Q: What does PBEsol give for KNaMnF₄ in I4mm, no. 107?
A: The theoretical density is 3.004 g/cc, the average distance from each atom to its closest neighbor is 2.149 Å, the cell length a is 4.131 Å, the length of lattice vector c is 12.51 Å and the ⟨d⟩ from the Mn site to its 6 NNs is 2.070 Å.

Task: estimate the LDA result for ordered Mg₀.₇₅Zn₀.₂₅O in P4/mmm, no. 123 (-4.5% uniaxial strain along [001]).
Answer: frequency of the lowest Γ-point optical mode (negative values denote imaginary frequencies) 146.8 1/cm, average electronic part of the relative permittivity 3.526, directionally averaged long-wavelength refractive index 1.878 and birefringence Δn (ne − no) -0.062